Task: estimate the HSE06 on r2SCAN geometries result for a Zn atom (bonded to 4 O; 2.48 Å from the defect) at interstitial H (charge +1; as a hydroxyl; nearest metals Zn at 2.5 Å, Zn at 2.5 Å, In at 2.8 Å, In at 2.8 Å and Ga at 2.9 Å) in a-InGaZnO4 (low density, 5.24 g/cc) (remark: such values missed their lab check; a learned potential made the glass; includes a lasting rearrangement of the glass).
Answer: ⁶⁷Zn quadrupolar coupling constant C_Q -24.5 MHz